Simulation summary

compound; symmetry; case; theory; remark; result
Ga4InPt3La2; P-4m2, #115; neutral native platinum interstitial, 30-atom simulation cell; DFT (r2SCAN); -; density of states within about 0.4 eV of the Fermi energy 0.474 states/eV per atom
Ti3Hf5C2N4; P1, #1; -; PET-OMAD-S (machine-learned potential); -; "VRH shear modulus G 122.8 GPa; E_Hill 306.0 GPa; maximum phonon frequency at Γ (simulation cell) 700.9 cm⁻¹; excess enthalpy over a mechanical mixture of P1 Hf4CN2 and P1 Ti4CN2 33.63 meV per atom; ν (Hill average) 0.245; polycrystalline P-wave velocity 5.832 km s⁻¹"
SnNa2GeF4Br2; Pm, #6; -; DFT-PBEsol; -; mean atomic volume 19.6 Å3/atom
Rh3RuCa2Si4; P-4m2, #115; neutral calcium vacancy defect, 30-atom simulation cell; hybrid DFT (HSE06); -; density of states within about 0.4 eV of the Fermi energy 0.320 states/eV per atom
Pb2PdNd; Cmcm, #63; -; hybrid DFT (HSE06); -; net spin moment 0.80 μB/atom
MgLa2O4; Cmce; (110) surface, 5.0 Å film; WC; doubtful: it includes the strain energy of another functional's geometry; γ_surf 1.24 J m-2
Ga2AgSc2; P4/mbm, #127; (100)-oriented surface, 10.1 Å thin film; DFT (r2SCAN); -; density of states within about 0.2 eV of the Fermi energy 0.848 states/eV per atom
Lu2CAt2; P-3m1, #164; 2D slab, thickness 1 layer; HSE06+D3; -; energy of cleavage 0.23 J m-2
Co3C2Se2O10; C2/m, #12; neutral cobalt vacancy defect (site 2 of 2), 34-atom simulation cell; r2SCAN+rVV10; doubtful: the moment doesn't fit the electron count, so bands are partly filled on this k-mesh; "net spin magnetic moment per cell 16.5 μ_B; largest local spin magnetic moment μ_spin 2.922 μ_B"
BiPb2Pd10Sb; I4/mmm, #139; -; DFT (r2SCAN); -; "density of states within about 0.4 eV of the Fermi energy 0.378 states/eV per atom; excess enthalpy over a mechanical mixture of P4/mmm Pd5PbSb and P4/mmm Pd5PbBi 6.152 meV per atom"
MgCoNi2C; P4/mmm; neutral Ni vacancy, 30-atom cell; hybrid DFT (HSE06); -; density of states within about 0.4 eV of the Fermi energy 0.289 states/eV per atom
ThNa2F6; P-31m, #162; (11-20)-oriented surface, 8.4 Å thin film; hybrid DFT (HSE06); -; "mean distance to the closest neighbouring atom 2.184 Å; slab thickness between the outermost nuclei 6.868 Å; smallest interatomic separation 2.107 Å"